Simulation summary

A neutral Mo interstitial in Mo3N2 (C2/c) (30-atom cell, Mo-rich) was studied in GGA-PBEsol, where its ΔE$_f$ equals 6.52 eV.
A neutral Mn-on-Sc antisite defect in ScMnRuSi$_2$ (I-4m2, no. 119) (cell size N$_{atoms}$ = 25) was studied in r2SCAN+rVV10, where its density of electronic states g(E) within roughly 0.4 eV on either side of the Fermi level equals 0.381 states/eV per atom, its spin polarisation near the Fermi level equals 14.58 %, its total spin magnetic moment of the cell equals 18.24 Bohr magnetons and its maximum site-projected spin moment equals 4.258 Bohr magnetons.
A neutral Ti vacancy defect (site 2 of 2) in Ti$_3$Pt$_3$GeSi$_2$ (Imm2, no. 44) (relative to the pure elements, supercell of 36 atoms) was studied in GGA-PBEsol (remark: doubtful), where its ΔE$_f$ equals 4.50 eV.
SrPb$_2$F$_6$(001) surface (Immm, no. 71) (6.2 Å slab) was studied in HSE, where its γ$_{surf}$ equals 0.28 J m-2.
Pd$_3$S$_2$ (R32, no. 155) was studied in HSE (remark: doubtful: it includes the strain energy of another functional's geometry), where its enthalpy of formation equals -0.30 eV/atom.
Within r²SCAN, a cobalt-on-iron substitution in Fe2PtNiN (P4/mmm, tetragonal) (site fraction 1/12) is found to have a density of electronic states g(E) within roughly 0.4 eV on either side of the Fermi level of 0.587 states/eV per atom, a spin polarisation near the Fermi level of -66.24 %, a total spin magnetic moment of the cell of 38.72 Bohr magnetons and a maximum site-projected spin moment of 2.912 Bohr magnetons.
A (11-20)-oriented slab of Sc$_2$Ag$_2$C (~10 Å thick, indexed on the ordered crystal's axes) was studied in HSE (remark: doubtful: this k-mesh is coarse for a metal), where its E$_{vac}$ − E$_F$ equals 2.98 eV.
Within r2SCAN+D3(BJ), HfPt$_2$S$_2$Se$_4$ (P3m1, no. 156) is found to have an a-axis length of 3.675 Å and a unit cell dimension c of 16.81 Å.